When the band of the torsion of SH bonded to Mo (one mode per cell) at the reacting site after the step O-MoCl4* + H2S → O-MoCl3(SH)* + HCl (earlier: MoCl5 binds at O-H and loses Cl as HCl) on α-cristobalite SiO2(101) with 4.9 single silanols per nm² (1.6 nm² cell) is calculated with r2SCAN+rVV10 (remark: such values missed their lab check in r2SCAN+rVV10; the product may have lower forms), the harm. freq. is 436 cm-1 and the harmonic wavenumber after deuteration (H → D) is 314 cm-1.